Calculated properties

Formula, Space group, Functional, Remark, Result
C₁₄H₈AgN₃O₃, P1̄, r²SCAN+rVV10, -, elastic stiffness C45 -0.7 GPa; elastic stiffness C46 1.5 GPa; elastic stiffness C56 -0.6 GPa
Cd(H₂PO₂)₂, C2/c, r²SCAN+rVV10, -, elastic stiffness C11 29.0 GPa; elastic stiffness C12 22.3 GPa; elastic stiffness C13 16.9 GPa; elastic stiffness C22 49.9 GPa; elastic stiffness C23 18.3 GPa; elastic stiffness C33 40.4 GPa
ZrGa₂Al₃, C2/c, r2SCAN meta-GGA, elastically unstable, elastic stiffness C11 220 GPa; elastic stiffness C12 52.4 GPa; elastic stiffness C13 57.4 GPa; elastic stiffness C22 171 GPa; elastic stiffness C23 51.2 GPa; elastic stiffness C33 185 GPa
SrSnGeO₅, C2/c, r2SCAN meta-GGA, elastically unstable, elastic stiffness C44 15.4 GPa; elastic stiffness C55 73.9 GPa; elastic stiffness C66 45.3 GPa; elastic stiffness C15 41.6 GPa; elastic stiffness C25 4.9 GPa; elastic stiffness C35 -17.1 GPa
ScZrSe₂, Imm2, r2SCAN meta-GGA, -, elastic stiffness C11 202 GPa; elastic stiffness C12 66.4 GPa; elastic stiffness C13 58.2 GPa; elastic stiffness C22 190 GPa; elastic stiffness C23 64.2 GPa; elastic stiffness C33 170 GPa
ferruccite (NaBF4), Cmcm, r2SCAN meta-GGA, -, elastic stiffness C44 17.2 GPa; elastic stiffness C55 3.9 GPa; elastic stiffness C66 14.9 GPa
Mg₃In₂S₆, R3, r²SCAN+rVV10, -, elastic stiffness C15 -0.1 GPa
C₁₃H₂₈N₂O₁₃, P1, r²SCAN+rVV10, -, elastic stiffness C24 1.8 GPa; elastic stiffness C25 -0.9 GPa; elastic stiffness C26 -2.3 GPa; elastic stiffness C34 1.9 GPa; elastic stiffness C35 0.7 GPa; elastic stiffness C36 1.6 GPa